formula & case & method & remark & result \\
\hline
dissociative electron attachment to gas-phase AsFCl$_{2}$ yielding AsFCl⁻ + Cl & - & PBE0-D3(BJ)//ωB97X-D3(BJ) & not checked against measurements & thermodynamic threshold energy at 0 K 1.93 eV \\
Lu_Al substitutional defect at the 180° DW on (21-30) in wz-AlN & IDB* structure, kink-kink separation 2.5 cells, kink-mediated wall motion using the existing kinks, defect charge state q = 0, areal density 1/(82 Å²) on the wall & HSE06 on r2SCAN+rVV10 geometries & not checked against measurements & defect–wall interaction energy, with attraction counted as positive 0.049 eV; abs(ΔE) between the two domains 0.000 eV \\
a-SiO$_{2}$ with a surface OH coverage of 4.1 per nm² & reaction Ru(PhEt)(Et-chd) → Ru(PhEt)* + Et-chd (Ru(PhEt)(Et-chd) = (1-ethyl-1,4-cyclohexadiene)(ethylbenzene)ruthenium) at a full inhibitor layer of (dimethylamino)trimethylsilane (bound by SiMe3(NMe2) + H* → SiC3H9* + C2H7N; 2.8 per nm²), in-plane cell area 1.45 nm², pressure of the gas 10 Pa & transition-state theory on rev-vdW-DF2//r2SCAN+rVV10 & not checked against measurements; a higher saddle may lie on the way; crowded by its periodic images; from a constrained structure, not a true saddle; one patch of a glass that a learned potential made; the constraint may raise the top; the slab has a lower form; the top is only rough; with estimated vibrations & Arrhenius activation energy referenced to the adsorbed state at 250 °C 4.26 eV; decadic logarithm of the rate coefficient in s⁻¹ for reaction out of the adsorbed state at 250 °C -28.0 \\
(0001) surface of wurtzite CoO bearing 5.7 bridging OH groups per square nanometre, representing cobalt native oxide & reaction [C2H3O2]* + MoCl5 → Cl* + [C2H3O2]MoCl4* at a full inhibitor layer of acetic acid (bound by AcOH + OH* → C2H3O2* + H2O; 5.7 per nm²), surface cell area 1.40 nm² & rev-vdW-DF2//r2SCAN+rVV10 & not checked against measurements; from a constrained structure, not a true saddle; its electronic state is in doubt; the adsorbed precursor is ionized, so this holds only at about one per cell; this method nearly closes the oxide's gap & activation barrier from the adsorbed state 1.09 eV \\